compound, symmetry, case, method, result
Ni1 Y1, "Pm-3m, No. 221", lattice fixed to that of YPt, WC, average DOS within approximately ±0.2 eV of the Fermi level 0.734 states/eV per atom; average Fermi velocity 5.801 10⁵ m/s; maximum atom-resolved spin moment 0.000 μB
Cu1 Mo5, "Cmmm, No. 65", -, HSE06, average DOS within approximately ±0.2 eV of the Fermi level 0.632 states/eV per atom
Ni1 Sb2 Zn1, "P-3m1, No. 164", lattice fixed to that of AuNiSb2, vdW-DF-C09, average DOS within approximately ±0.2 eV of the Fermi level 0.429 states/eV per atom; average Fermi velocity 6.143 10⁵ m/s
Ag1 Li1 Mg2, "Fm-3m, No. 225", -, WC+SOC, average DOS within approximately ±0.2 eV of the Fermi level 0.344 states/eV per atom; average Fermi velocity 10.15 10⁵ m/s
Y4 Zr1, "I4/m, No. 87", -, LDA, average DOS within approximately ±0.2 eV of the Fermi level 1.437 states/eV per atom
tungsten monohydride, "P6_3/mmc, No. 194", -, TASK, average DOS within approximately ±0.2 eV of the Fermi level 0.304 states/eV per atom; average Fermi velocity 5.239 10⁵ m/s
Ag4 Ca1 Sb2, "R-3m, No. 166", -, OFR2, average DOS within approximately ±0.2 eV of the Fermi level 0.157 states/eV per atom
As2 Ba1 Pd1, "Cmcm, No. 63", lattice fixed to that of BaPdSb2, optB88-vdW, average DOS within approximately ±0.2 eV of the Fermi level 0.428 states/eV per atom